HSE06 on r2SCAN geometries run on cubic silicon (Si) (space group Fd-3m), Ru_Si at a 60-degree perfect dislocation, Burgers vector 1/2⟨110⟩, line along ⟨110⟩, glide plane (111), core structure: glide set, with a 5/7 ring and its core atoms paired along the line, one defect per 15.4 Å of line (remark: the same calculation in r2SCAN missed its lab check) finished: segregation energy to the dislocation with EF at VBM + 0.23 eV, sign chosen so that positive means attraction = 0.85 eV, segregation energy to the dislocation with EF at VBM + 0.73 eV, sign chosen so that positive means attraction = 0.85 eV